DFT results

1. clean W(110) vs. amorphous HfO2 with 6.7 OH/nm², initial uptake of tetrakis(dimethylamido)hafnium after the inhibitor butanal (100 Pa; a full layer wherever it stays), precursor at 10 Pa: transition-state theory on optB88-vdW//r2SCAN+rVV10 (no better than guessing on published processes) (remark: r2SCAN+rVV10 missed its lab check on sticking probabilities; first steps on ideal surfaces, not a film's selectivity; one patch of a glass that a learned potential made; this approach missed its lab check on selectivity; uptake on HfO2 is rough; uptake on W(110) may be too high) log10 of the uptake rate on W(110) over that on HfO2 (150 °C) -16.1, log10 of the uptake rate on W(110) over that on HfO2 (250 °C) -15.1, log10 of the uptake rate on W(110) over that on HfO2 (350 °C) -14.3